Calculated properties

Q: What does r2SCAN+rVV10 give for Pca2₁ HfO<sub>2</sub> with 12.5% Y on cation sites, compensated by vacancies on 3.12% of O sites (epitaxial constraint: polar phase (001), biaxial strain +2%, orientation of lowest energy for this phase, 1 SQS, Hf<sub>28</sub>Y<sub>4</sub>O<sub>62</sub>) (remark: not checked against measurements)?
A: The energy relative to the polar Pca21 film is -17.0 meV per formula unit.

Task: estimate the PBE0-D3(BJ) on a saddle from the learned potential OrbMol-v2 result for the gas-phase oxidative addition Ru(tmm)(CO)2 + Cl2 → Ru(tmm)Cl2(CO)2 (tmm: trimethylenemethane) (remark: not checked against measurements; DFT didn't confirm this saddle).
Answer: transition-state electronic energy relative to the separated reactants (singlet path) 4.0 kJ/mol